Calculated properties

## Cu3SbS3 [P212121]
r2SCAN+SOC results
valence spin splitting: 24 meV
valence spin splitting coefficient α: 0.19 eV Å
conduction spin splitting: 19 meV

## Ca2Pt6Ge3 [P-62m]
r²SCAN results
states at the Fermi level: 0.39 per eV per atom